DFT results

At the SG4 level, monoclinic Hf2Ti4PdSb in Pm shows an electronic density of states near the Fermi level (within about 0.2 eV) of 0.970 states/eV per atom.